We ran derived from HSE06 and from an estimate of the branch point (r2SCAN+rVV10) on Ga₇Hg₄InO₁₆ [Pmc2₁, orthorhombic] and found that its EBP − E_CBM (shifted) is 0.06 eV.